Calculated properties

| Compound | System | Method | Mean bond length d_av of Hf away from the domain wall [Å] | Mean bond length d_av of Y away from the domain wall [Å] | Mean bond length d_av of Nb away from the domain wall [Å] | d_mean(Hf) at the domain wall [Å] | d_mean(Y) at the domain wall [Å] | d_mean(Nb) at the domain wall [Å] |
|---|---|---|---|---|---|---|---|---|
| 180° DW on (010) in o-Hf0.833Y0.083Nb0.083O2 (Pca21) | with the tetragonal pattern kept and the polar layers in register, one random arrangement of 216 sites | r²SCAN+rVV10 | 2.147 | 2.274 | 2.070 | 2.147 | 2.362 | 2.012 |